Simulation summary

[PBEsol] La4PdPSeS in P2/m: aggregate compressional wave velocity V_P = 4.383 km/s, polycrystalline shear wave velocity = 2.302 km/s, θ_D from elastic constants = 257.3 K
[HSE12] FrTl3I4 in Cmmm, neutral Tl_I center (next to 1 Fr and 5 Tl), cell size N_atoms = 32: calculated maximum gap around the Fermi energy = 1.784 eV, calculated ε(lowest unoccupied) − ε(highest occupied) = 0.810 eV, total spin magnetic moment of the cell = 2 μB, largest local spin magnetic moment μ_spin = 0.543 μB
[MACE-MPA-0 (machine-learned potential)] Mg3Hf2TiN6 in C2/m (remark: without LO-TO splitting): maximum zone-center phonon frequency (no LO-TO splitting) = 636 cm^-1
[r2SCAN+rVV10] TaMo3S7Te in P3m1: length of lattice vector a = 3.256 Å, c-axis lattice parameter = 25.05 Å
[HSE06] L12 NbRu3 in Pm-3m, (311) surface, 4.6 Å film: E_vac − E_F = 4.4 eV
[HSE06] Au4Ga3Sb3 in P3m1, Ag_Au center (site 3 of 4), substituted fraction x = 1/12: average DOS within approximately ±0.4 eV of the Fermi level = 0.308 states/eV per atom
[LDA] (11-20)-oriented ordered Ba2Si0.5Ge0.5 surface in R-3m, t_film = 13.9 Å: E_vac − E_F = 2.7 eV
[r2SCAN] YbTl3 in Pm-3m, (111) surface, 8.2 Å film: specific surface energy = 0.5 J m-2
[r2SCAN] ZrIn2Al in I4/mmm, Zn_Al center, substituted fraction x = 1/9: length of lattice vector a = 4.140 Å, c-axis lattice parameter = 9.630 Å, average bond length at the dopant site (12 nearest neighbors) = 3.087 Å, relative change in mean atomic volume = -0.028 %
[r2SCANh] Li2Mg3CdSc2Te8 in C2: calculated energy band gap = 2.9 eV
[MACE-MPA-0 (machine-learned potential)] (100)-oriented V5Au surface in Cmmm, t_film = 6.5 Å: specific surface energy = 2.1 J m-2
[MACE-MPA-0 (machine-learned potential)] Y2Ge in P31m, As substituting for Ge (site 2 of 2), 1 in 9: substitution energy = -0.8 eV
[PET-MAD-S 1.6+D3(BJ) (machine-learned potential)] (100)-oriented In2GaP2Sb surface in I-4m2, t_film = 10.5 Å: specific surface energy = 0.7 J m-2
[Stillinger-Weber (force field)] ordered Hg0.75Zn0.25Te in I-42m: Hill-averaged shear modulus G_H = 15.68 GPa, aggregate Young's modulus Y (VRH) = 42.12 GPa, elastic constant C11 = 60.61 GPa, elastic constant C12 = 36.58 GPa, elastic constant C13 = 36.77 GPa, elastic constant C33 = 60.60 GPa
[HSE06] CaPtAl in P4/nmm: average DOS within approximately ±0.2 eV of the Fermi level = 0.407 states/eV per atom
[HISS] Hf2MoN3 in P-6m2, O_N center (site 3 of 3), substituted fraction x = 1/24: average DOS within approximately ±0.4 eV of the Fermi level = 0.353 states/eV per atom